First-principles data

When neutral Sc_Rh in cubic Cu4RhSc (F-43m) (24-atom cell, from the pure elements) is calculated with WC (remark: doubtful: it includes the strain energy of another functional's geometry), the E_form is 0.04 eV.
When neutral v_Pb in orthorhombic PbRb2Te2 (Ibam) (30-atom cell, from the pure elements) is calculated with DFT (PBEsol), the E_form is 1.13 eV.
When neutral Al_P in tetragonal Al4PAs3 (I-42m) (64-atom cell, from the pure elements) is calculated with SCAN+rVV10 (remark: doubtful: it includes the strain energy of another functional's geometry), the E_form is 4.47 eV.
We ran DFT (r2SCAN) on neutral v_Mg in hexagonal Al3CoMg2 (P6_3/mmc) (36-atom cell, from the pure elements) and found that its E_form is 1.79 eV.